{"formula": "Mo3NPt2", "sg": "P4132, cubic", "xc": "r²SCAN, from the optical spectrum", "conduction-electron plasma energy [eV]": 1.22}